Calculated properties

compound	symmetry	system	method	remark	result
monoclinic ZrO2	P21/c	Nb on Zr's site next to interstitial O, charge -2, spin 1/2, about C1 symmetry, nucleus: O with 1 Nb at 2.04 Å, 3 Zr at 2.14 to 2.85 Å and 1 O at 2.32 Å, 2.04 Å from the atom with the most spin	r2SCAN on HSE06 geometries	in a test radical the isotropic part was over 25% off the all-electron value	isotropic ¹⁷O hyperfine coupling a -1.74 MHz; axial ¹⁷O hyperfine coupling b (A∥ = a + 2b) -4.03 MHz
amorphous In-Ga oxide (In:Ga = 2:1)	-	Ga atom (neighbours O at 1.84, 1.88 and 1.92 Å; H at 1.53 Å; nearest metal In at 3.15 Å; 1.53 Å from the defect) at an O vacancy holding two H (charge 0; as two H on metals; the missing O was bonded to 1 In and 2 Ga; nearest metals Ga at 2.0 Å, Ga at 2.1 Å, In at 2.4 Å, In at 2.9 Å and Ga at 3.6 Å)	r2SCAN ΔSCF	not checked against measurements; a learned potential made the glass	core-level Ga 2p binding-energy shift (relative to its element's mean in the defect-free film) -0.06 eV
Si3N4 on (001)-oriented Si	-	N atom (bonded to 3 Si at 1.73 to 1.74 Å; 2.8 Å from the defect's centre; 3.7 Å into the amorphous Si3N4 from the other interface) at an N vacancy (charge 0; spin moment 1 μB; 4.3 Å into the amorphous Si3N4 from the interface) in a stack	PBEsol ΔSCF on HSE06 geometries	atoms' shifts narrowly missed their lab check; one small model of the interface	initial-state part of the N 1s shift (relative to the mean line inside the amorphous Si3N4 without the defect) 0.24 eV; final-state (screening) part of the N 1s shift (relative to the mean line inside the amorphous Si3N4 without the defect) -0.19 eV
Ge vacancy near the interface of HfO2/SiO2 on Si0.75Ge0.25(001) strained in-plane to Si	-	3.1 Å into the Si0.75Ge0.25 from interface 4, the lower (001) face of Si0.75Ge0.25 against SiO2, at a site bonded to 2 Ge + 2 Si	HSE06	one site in one model; this method missed its lab check	isotropic Si-29 hyperfine coupling of the atom with the most spin (charge state +1) -201.5 MHz
a-In–Ga–Zn–O with cation ratio In:Ga:Zn = 1:4:1	-	Ga atom (neighbours O at 1.84, 1.85 and 1.85 Å; H at 1.54 Å; nearest metal Zn at 2.90 Å; 1.54 Å from the defect) at an O vacancy with one H 2.0 Å away (charge -1; as H on metal; the missing O was bonded to 1 In and 2 Ga; the metals nearest to the vacant site are Ga at 1.5 Å, In at 1.6 Å, Ga at 2.3 Å, Ga at 3.3 Å and Zn at 3.6 Å)	r2SCAN	not checked against measurements; a learned potential made the glass; metals trap two of the electrons, and in HSE06 such forms are almost never as stable as charge +1; without the cell's charged background, about 0.2 eV higher per unit of positive charge; with the core hole its sign may differ	initial-state Ga 1s binding-energy shift (relative to its element's mean in the defect-free film) -0.15 eV; initial-state Ga 1s binding-energy shift (relative to the same atom without the defect) -0.16 eV
a-In–Ga–Zn–O with cation ratio In:Ga:Zn = 3:2:1	-	Ga atom (bonded to 4 O; 3.31 Å from the defect) at an O vacancy holding one H (charge -1; as H on metal; the missing O was bonded to 3 In; nearest metals In at 1.9 Å, In at 2.0 Å, In at 2.4 Å, In at 3.0 Å and Ga at 3.5 Å)	HSE06 on r2SCAN geometries	such values missed their lab check; a learned potential made the glass; metals trap two of the electrons, and in HSE06 such forms are almost never as stable as charge +1	quadrupole coupling C_Q of ⁷¹Ga 18.6 MHz
GaAlAs2 (P-4m2) doped with carbon to 6.8×10²⁰ cm⁻³ (3.12% of the arsenic sites)	-	ordered alloy, periodic array of neutral dopants, at the undoped r2SCAN lattice, no spin-orbit coupling	r2SCAN	the same calculation in HSE06 missed its lab check	theoretical change in the band gap (undoped host with as many holes in jellium) 0.013 eV; rise of the absorption edge (undoped host with as many holes in jellium) 0.275 eV; optical effective mass (undoped host with as many holes in jellium) 0.486 m_e; unscreened plasma energy (undoped host with as many holes in jellium) 1.39 eV
clean (101)-oriented anatase-type TiO2 surface	-	C atom (in C9H21O3Ti; bonded to H, O and 2 C; C-O 1.45 Å, C-C 1.51 to 1.52 Å; one of 2 alike) of the adsorbed product of the step Ti(OiPr)4 → Ti(OiPr)3* + OiPr*, coverage 0.86 per nm²	r2SCAN ΔSCF on r2SCAN+rVV10 geometries	its lab check passed, but had no case like this; the product may have lower forms	core-level C 1s binding energy (from the vacuum level of the adsorbate-free surface, calibrated to one measured line) 291.95 eV
(101) surface of α-cristobalite SiO2 with 4.9 Q³ silanols/nm²	-	band of the Mo-N stretch of N bonded to C and Mo (mixed with the C-N stretch of N bonded to C and Mo; rock of CH3 bonded to C; one mode per cell) at the reacting site after the step O-H* + Mo(NtBu)2(NMe2)2 → O-Mo(NtBu)2(NMe2)* + HNMe2, 1.6 nm² cell	PBEsol	not checked against measurements; the product may have lower forms	infrared intensity (per cell, field normal to the surface) 17 km/mol
corundum (alumina)	-	C–Zn complex (C_O–Zn_Al), charge +2, spin 1/2, about C1 symmetry, nucleus: O with 4 Al at 1.83 to 1.98 Å, 2.53 Å from the atom with the most spin	HSE06	-	net p spin on the atom (in its PAW sphere) 0.029 electrons
atomic S on the Nb(110) surface	-	1.6 S atoms/nm², most stable site	RPBE on rescaled rev-vdW-DF2 geometries	the same calculation in rev-vdW-DF2 missed its lab check on pure metals	adsorption energy (S taken from gaseous H2S minus H2, negative if exothermic) -2.90 eV
gas-phase dissociative ionization e⁻ + SiF3(iPr-amd) → SiF3⁺ + iPr-amd + 2 e⁻	-	iPr-amd: N,N'-diisopropylacetamidinato	PBE0-D3(BJ)//ωB97X-D3(BJ)	not checked against measurements	thermochemical threshold energy at 0 K 13.87 eV
a-In–Ga–Zn–O with cation ratio In:Ga:Zn = 1:2:1	-	O atom (bonded to 1 In, 1 Ga and 1 Zn; 2.67 Å from the defect) at an O vacancy with one H 3.5 Å away (charge -1; as H on metal; the missing O was bonded to 1 In and 2 Ga; the metals nearest to the vacant site are In at 1.5 Å, Ga at 1.7 Å, In at 2.6 Å, Ga at 2.9 Å and Ga at 3.2 Å)	LAK on r2SCAN geometries	such values missed their lab check; a learned potential made the glass; metals trap two of the electrons, and in HSE06 such forms are almost never as stable as charge +1	quadrupole coupling C_Q of ¹⁷O 5.08 MHz
interstitial O near the interface of HfO2/SiO2 on Si(001)	-	1.9 Å into the amorphous HfO2 from interface 2, the first interface of SiO2 with HfO2, bonded to 2 Hf + 1 O at charge 0, bonded to 3 Hf at charge -2	r2SCAN	one site in one model; shallow levels aren't counted	stable charge across the gap of Si -2 e
free-standing (100) slab of polar orthorhombic (Pca21) Hf0.5Zr0.5O2 with 3 cation layers	-	polar axis c, Hf and Zr in alternate planes, bare	r2SCAN+rVV10	not checked against measurements	energy of the crystal that it was cut from relative to the bulk monoclinic (P21/c) phase 38.7 meV per cation
am-In2O3	-	In atom (bonded to 6 O; 3.71 Å from the defect) at interstitial H (charge -1; as a hydroxyl; nearest metals In at 2.6 Å, In at 2.7 Å, In at 2.7 Å, In at 2.9 Å and In at 2.9 Å)	r2SCAN	such values missed their lab check, which had only other elements; a learned potential made the glass; metals trap two of the electrons, and in HSE06 such forms are almost never as stable as charge +1; includes a lasting rearrangement of the glass	quadrupole coupling C_Q of ¹¹⁵In 120 MHz; field-gradient asymmetry η 0.49